DFT results

strontium vanadium oxide Sr4V4O11 (space group Pm, #6)
functional: r²SCAN+U and HSE06
remark: signs depend on the cell's orientation
piezoelectric strain coefficient (d11): -5.2 pC/N
piezoelectric strain coefficient (d12): 1.2 pC/N
piezoelectric strain coefficient (d13): 0.6 pC/N
piezoelectric strain coefficient (d15): -2.9 pC/N
piezoelectric strain coefficient (d24): 5.4 pC/N
piezoelectric strain coefficient (d26): -2.3 pC/N

TaS3 (space group P21/m)
functional: HSE06+SOC
undoped Seebeck coefficient (300 K): -145 μV/K
undoped Seebeck coefficient (600 K): -87 μV/K
undoped Seebeck coefficient (900 K): -70 μV/K